[LAK] NbSi₃C₄ in P3m1, no. 156: density of states N(E) averaged over approximately EF ± 0.4 eV = 0.230 states/eV per atom
[HSE] rhombohedral BiFeO3 in R3c, La substituting for Fe, 1 in 6: computed maximum gap around the Fermi energy = 2.540 eV, computed HOMO-LUMO energy gap ΔEHL = 2.540 eV, total spin moment per cell = 5 μB, largest on-site spin moment = 4.166 μB
[DFT-LDA] molybdenum ditelluride, molybdenum-site rhenium in a sheet, dopant: Re, 25%: computed maximum gap around the Fermi energy = 0.652 eV, computed HOMO-LUMO energy gap ΔEHL = 0.000 eV
[GGA-PBE] tetragonal gamma-lithium aluminum oxide, (001) surface plane, 7.8 Å thick film: ionization potential = 6.28 eV
[HSE06@PBE] Zn2Ga3AlO8 in R-3m, neutral Al-on-Ga antisite, 28-atom cell: computed maximum gap around the Fermi energy = 4.710 eV, computed HOMO-LUMO energy gap ΔEHL = 4.710 eV
[GGA-PBEsol] Al₂CoRu in P4/mmm, no. 123, (110) surface plane, 4.1 Å thick film: surface energy σ = 2.54 J/m²
[r2SCAN+D3(BJ)] Bi2Te3-type indium(III) telluride in R-3m, no. 166, 2D slab, 2L: E_vac − EF = 5.39 eV
[TPSS] CoNi4Si10 in I4/mmm, As substituting for Si (site 3 of 3), 10% As: density of states N(E) averaged over approximately EF ± 0.4 eV = 0.308 states/eV per atom
[GGA-PBE] Zn₂MgO₃ in P31m, no. 157, neutral antisite magnesium on the zinc sublattice (site 2 of 2), 36-atom supercell, referenced to the pure elements (remark: doubtful: it includes the strain energy of another functional's geometry): formation energy = -2.24 eV
[GGA-PBE] Co3NiB2 in Fmm2, (110) surface, 5.4 Å film: density of states N(E) averaged over approximately EF ± 0.2 eV = 1.084 states/eV per atom, DOS spin polarization near EF = -57.17 %, largest on-site spin moment = 1.649 μB
[rev-vdW-DF2] ScGe2SbSe5 in P3m1 (remark: doubtful): hole conductivity effective mass (directional harmonic mean) = 0.927 m₀
[GGA-PBE] Mn3O4 in I41/amd: largest on-site spin moment = 4.475 μB; vs measured: ordered moment 4.34 μB (hausmannite, for Mn, 4.7 K, tetrahedral A site)
[r²SCAN] germanium disulfide in P4₂/nmc, no. 137: computed lowest direct band-gap energy E_dir = 1.654 eV
[GGA-PBE] TaPO₅ in C2/c, no. 15: ΔEf = -2.51 eV per atom
[HSE] ordered Sn₀.₅Si₀.₅O₂ in Cmmm, no. 65, (010) surface plane, 12.9 Å thick film: EA = 5.31 eV
[DFT-LDA] indium(I) bromide in Cmcm, no. 63, 2D slab, 3L: EA = 3.54 eV
[WC] CdZnSeTe in R3m, (11-20) surface, 6.4 Å film: ionization potential = 5.46 eV
[MS2] Sn₃GeSi₂N₈ in Imm2, no. 44, neutral tin vacancy (6-fold site), 28-atom supercell, referenced to the pure elements (remark: doubtful: it includes the strain energy of another functional's geometry): formation energy = 6.35 eV
[GGA-PBE] zinc blende titanium carbide in F-43m, no. 216, (110) surface plane, 6.7 Å thick film: mean nearest-neighbor separation = 1.982 Å, slab thickness between the outermost nuclei = 4.860 Å, shortest interatomic contact = 1.974 Å
[PET-OMat-S (machine-learned potential)] TlMoCs₂F₆ in Fm-3m, no. 225, (110) surface plane, 6.8 Å thick film: surface energy σ = 0.15 J/m²
[optB88-vdW] ZnSb₂ in Pa-3, no. 205, (001) surface plane, 13.1 Å thick film: E_vac − EF = 4.67 eV
[DFT-LDA] Cu₅Ni in C2/m, no. 12, (100) surface plane, 4.1 Å thick film (remark: doubtful): E_vac − EF = 5.18 eV
[GGA-PBEsol] NiCoSi₄ in R-3m, no. 166, (11-20) surface plane, 7.5 Å thick film: surface energy σ = 1.76 J/m²
[DFT-LDA] AlGa₂P₂As in P3m1, no. 156: total (electronic + ionic) dielectric constant = 12.4
[r²SCAN] potassium aluminum molybdate in P-3m1, no. 164: computed bandgap energy = 4.24 eV
[optB88-vdW] Cd₂SnF₆ in I4/mmm, no. 139, (100) surface plane, 7.9 Å thick film: ionization potential = 6.00 eV
[DFT-LDA] orthorhombic thallium(I) iodide, 2D slab, 2L: EA = 3.20 eV; vs measured: TlI (Cmcm): electron affinity 3 eV
[GGA-PBEsol] TiMoSi2 in Pmn21, (100) surface, 5.9 Å film: surface energy σ = 2.17 J/m²
[GGA-PBE] ditantalum silicide in I4/mcm, no. 140: density of states N(E) averaged over approximately EF ± 0.2 eV = 0.565 states/eV per atom
[GGA-PBE] InLiAg₆S₄ in I222, no. 23: cell volume per atom = 24.6 Å³ per atom
[GGA-PBEsol] CuCo in P-6m2, no. 187, (11-20) surface plane, 7.4 Å thick film: density of states N(E) averaged over approximately EF ± 0.2 eV = 1.111 states/eV per atom, DOS spin polarization near EF = -74.25 %, largest on-site spin moment = 1.789 μB
[rSCAN] Nb4Co4SnPb3 in P-43m (remark: doubtful: it includes the strain energy of another functional's geometry): ΔEf = -0.08 eV per atom